First-principles data

Compound; Symmetry; Theory; Colour CIELAB (L*); Colour CIELAB (a*); Colour CIELAB (b*); Colour CIELAB (C*)
Zr2MnOs3; #166; DFT (r2SCAN); 83; -1; 3; 3
AgZnIn2; R-3m; DFT (r2SCAN); 92; 0.00; 0.00; 0.00
InSn2Bi; Fm-3m; r²SCAN+rVV10; 91; 1; -5; 5
Sc4Co3Ga16; P4/mmm; DFT (r2SCAN); 80; -1; 2; 2
Ta2Te3; #11; r²SCAN+rVV10; 67; 4; 0.00; 4
ScIr4Al3; P4/mmm; DFT (r2SCAN); 73; -4; -3; 5
YMg5; #191; DFT (r2SCAN); 87; 0.00; 0.00; 0.00
MgNi4Sn; #216; DFT (r2SCAN); 79; 5; 6; 8